First-principles data

r2SCAN+rVV10 gives the etch step (*Si)2SiCl2 + HCl(g) → (*Si)SiCl3 + *SiH (HCl breaking the Si-Si back bond; once the site has reacted with 1 Cl2) on (2×1)-reconstructed Si(100) carrying one Cl on every dimer atom (1.18 nm² surface cell) (remark: includes the strain of a crowded layer) a zero-point correction to the activation barrier (from the adsorbed state) of -0.07 eV, a zero-point correction to the transition-state energy (relative to the separated reactants) of -0.05 eV, a zero-point correction to the adsorption energy before reaction of 0.02 eV and a zero-point correction to the reaction energy (from the separated reactants to the product) of 0.08 eV.

r2SCAN+rVV10 predicts that the reaction Sn (second layer) + Si (top layer) → Sn (top layer) + Si (second layer) (direct exchange between the top two layers; the two bonded atoms swap places directly, with no adatom or vacancy to help) on Cl-covered Si(001)-2×1, strained by −1.5% in its plane (2.29 nm² cell) has a zero-point correction to the activation barrier of -0.07 eV and a zero-point correction to the reaction energy of -0.01 eV.

r2SCAN+rVV10 gives the etch step (*Ge)3GeH + HF(g) + H2O(g) → (*Ge)3GeF + H2(g) + H2O(g) (HF replacing H, with H2O as the proton's relay) on Ge(111), with one H on each top Ge atom (1.25 nm² cell) a zero-point correction to the activation barrier (from the adsorbed state) of -0.08 eV, a zero-point correction to the transition-state energy (relative to the separated reactants) of 0.06 eV, a zero-point correction to the co-adsorption energy of both molecules before reaction of 0.14 eV and a zero-point correction to the reaction energy (from the separated reactants to the separated products) of -0.12 eV.

r2SCAN+rVV10 predicts that the reaction Hf(NEtMe)4 → Hf(NEtMe)3* + NEtMe* (dissociative adsorption) on bare TiN(100) (1.16 nm² cell) (remark: crowded by its periodic images; its electronic state is in doubt) has a zero-point correction to the activation barrier (from the adsorbed state) of -0.01 eV.

r2SCAN+rVV10 gives the etch step (*O)3ZrF + H2O(g) → (*O)2ZrF(OH)···*OH (H2O adding across the Zr-O back bond; Zr in place of the reacting Si atom) on α-cristobalite SiO2(101) slab terminated by 4.9 single Si–OH groups per nm² of surface (1.63 nm² surface cell) a zero-point correction to the activation barrier (from the adsorbed state) of -0.13 eV, a zero-point correction to the transition-state energy (relative to the separated reactants) of -0.02 eV, a zero-point correction to the adsorption energy before reaction of 0.11 eV and a zero-point correction to the reaction energy (from the separated reactants to the product) of 0.08 eV.

r2SCAN+rVV10 gives the reaction Ga (adatom) + Si (top layer) → Ga (top layer) + Si (adatom) (an adatom's exchange into the top layer) on adsorbate-free Si(001)-(2×1) strained biaxially by +1.5% in the surface plane (2.44 nm² surface cell) (remark: a bare dimer is flat rather than buckled in some state; its electronic state is in doubt; on this stretched face a flat dimer may be lower) a zero-point correction to the activation barrier of -0.02 eV.

r2SCAN+rVV10 predicts that the reaction H2 → H* + H* (dissociative adsorption) on bare α-Al2O3(0001) (1.37 nm² cell) has a zero-point correction to the activation barrier (from the adsorbed state) of 0.00 eV, a zero-point correction to the transition-state energy (relative to the separated reactants) of 0.11 eV, a zero-point correction to the adsorption energy before reaction of 0.11 eV and a zero-point correction to the reaction energy (from the separated reactants to the product) of 0.22 eV.

r2SCAN+rVV10 gives the reaction Ge (second layer) + Si (top layer) → Ge (top layer) + Si (second layer) (direct exchange between the top two layers; the two bonded atoms swap places directly, with no adatom or vacancy to help) on clean Si(001)-2×1, strained by +3.0% in its plane (2.51 nm² cell) (remark: a bare dimer is flat rather than buckled in some state; a structure isn't fully relaxed; on this stretched face a flat dimer may be lower; other bonds change too) a zero-point correction to the activation barrier of -0.04 eV.

r2SCAN+rVV10 predicts that the etch step (*N)2SiF2 + CF4(g) → (*N)SiF3 + *N(CF3) (CF4 breaking the Si-N back bond; once the site has reacted with 1 HF) on F/NH-terminated a-Si3N4 (4.3 F/nm², 4.3 NH/nm²) (central Si with r(Si–F) = 1.58, 1.58 Å and r(Si–N) = 1.72, 1.74 Å before reaction, scissile bond 1.72 Å, A_cell = 1.16 nm²) (remark: one patch of a glass that a learned potential made; one site of one small amorphous model; the surface is metastable, as it has a lower form) has a zero-point correction to the activation barrier (from the adsorbed state) of -0.04 eV, a zero-point correction to the transition-state energy (relative to the separated reactants) of -0.03 eV and a zero-point correction to the adsorption energy before reaction of 0.01 eV.

r2SCAN+rVV10 predicts that the reaction SiH4(g) → SiH3* + H* (dissociative adsorption; SiH3 goes to the C atom and H to the Si atom) at the two atoms of one dimer (bare Si and bare C) on clean silicon (001) surface with a 2×1 reconstruction (2.36 nm² surface cell) has a zero-point correction to the activation barrier (from the adsorbed state) of 0.01 eV, a zero-point correction to the transition-state energy (relative to the separated reactants) of 0.04 eV, a zero-point correction to the adsorption energy before reaction of 0.04 eV and a zero-point correction to the reaction energy (from the separated reactants to the product) of 0.07 eV.

r2SCAN+rVV10 predicts that the etch step ClF3(g) → ClF2 (on 1 O) + F (on 1 Mo) (ClF3 breaking its Cl-F bond) on clean α-MoO3(010) surface (1.29 nm² surface cell) (remark: the slab may be too thin) has a zero-point correction to the activation barrier (from the adsorbed state) of 0.00 eV, a zero-point correction to the transition-state energy (relative to the separated reactants) of 0.03 eV, a zero-point correction to the adsorption energy before reaction of 0.02 eV and a zero-point correction to the reaction energy (from the separated reactants to the product) of 0.03 eV.

r2SCAN+rVV10 predicts that the etch step NF3(g) → F (on 2 Cu) + NF2 (on 3 Cu) (NF3 breaking its N-F bond) on clean (100) surface of copper (1.01 nm² surface cell) has a zero-point correction to the activation barrier (from the adsorbed state) of -0.05 eV, a zero-point correction to the transition-state energy (relative to the separated reactants) of -0.04 eV, a zero-point correction to the adsorption energy before reaction of 0.01 eV and a zero-point correction to the reaction energy (from the separated reactants to the product) of -0.05 eV.